Simulation summary

[r2SCAN] C at the Σ3 (111)[1-10] STGB in bcc Mo, interstitial site, solute coverage 1.45 atoms/nm²: shortest C-Mo contact = 2.13 Å, net Bader charge of the C solute atom = -1.50 e, normal expansion relative to the clean grain boundary = 0.08 Å